First-principles data

ωB97M-V/SMD//B3LYP-D4 predicts that the second transition state in the aqueous cleavage of the Si-N bond of SiF2-NH in the ring SiF2NH(SiH2NH)2 (a cluster model of silicon nitride) by OH⁻ (3 further explicit waters, etchant at 1 mol/L, associative path; at this point: H transfer) has a Si-N Wiberg bond order (bond to the leaving group) of 0.49, an intrinsic atomic orbital charge on the central Si of 1.88 e and an intrinsic atomic orbital charge on the leaving N of -1.07 e. DFT-PBEsol predicts that the band of the umbrella of SiH3 bonded to Ge (one mode per cell) at the reacting site after the step SiH4(g) → SiH3* + H* (at two bonded surface atoms (bare Ge and bare Ge)) on otherwise hydrogen-terminated Si(110) surface (1.3 nm² supercell) (remark: not checked against measurements; the product may have lower forms; rough, from few k-points) has an infrared intensity (per cell, summed over both in-plane directions) of 160 km/mol.